{"compound": "the reaction Ru(C2H5)Cp(CO)2* → RuCp(CO)2* + C2H5* on Ru(0001) precovered with 5.0 O per nm²", "system": "1.59 nm² cell", "method": "r2SCAN+rVV10//rev-vdW-DF2", "remark": "the same calculation in rev-vdW-DF2 missed its lab check on clean surfaces' barriers; the barrier may be too high, as the path starts above the reactants' lowest state", "activation barrier from the adsorbed reactant [eV]": 0.74}
{"compound": "step CH₃CH(CH₃)OH* → CH₃C(CH₃)OH* + H* on hfac-precovered Rh(111) (1.3 hfac/nm²)", "system": "1.57 nm² cell, hfac: hexafluoroacetylacetonate", "method": "rev-vdW-DF2", "remark": "this method missed its lab check on clean surfaces' barriers", "activation barrier from the adsorbed reactant [eV]": 1.00}
{"compound": "dissociation of adsorbed CH₃CH₂CH₃ into adsorbed CH₃CH₂CH₂ and H on Ir(100)", "method": "optB88-vdW//rev-vdW-DF2", "remark": "the same calculation in rev-vdW-DF2 missed its lab check", "activation barrier from the adsorbed reactant [eV]": 0.47, "energy of the transition state relative to the gas-phase reactant [eV]": -0.05}